{"compound": "Ag3VSe2S2", "space_group": "Cmm2", "method": "r2SCAN+rVV10", "Ag RMS displacement per axis at 298 K [Å]": 0.196, "V RMS displacement per axis at 298 K [Å]": 0.121, "Se RMS displacement per axis at 298 K [Å]": 0.160, "S RMS displacement per axis at 298 K [Å]": 0.155}
{"compound": "LiPdAlF6", "space_group": "P-31c", "method": "r2SCAN meta-GGA", "Li RMS displacement per axis at 298 K [Å]": 0.115, "Pd RMS displacement per axis at 298 K [Å]": 0.073, "Al RMS displacement per axis at 298 K [Å]": 0.075, "F RMS displacement per axis at 298 K [Å]": 0.097}
{"compound": "AlVW2O8 (aluminum vanadium tungsten oxide)", "space_group": "P2/c, monoclinic", "method": "r2SCAN+U", "Al RMS displacement per axis at 298 K [Å]": 0.061, "V RMS displacement per axis at 298 K [Å]": 0.056, "W RMS displacement per axis at 298 K [Å]": 0.051, "O RMS displacement per axis at 298 K [Å]": 0.068}
{"compound": "BaMg5Sb4 (barium magnesium antimonide)", "space_group": "P-3m1, trigonal", "method": "r2SCAN+rVV10", "Ba RMS displacement per axis at 298 K [Å]": 0.106, "Mg RMS displacement per axis at 298 K [Å]": 0.129, "Sb RMS displacement per axis at 298 K [Å]": 0.107}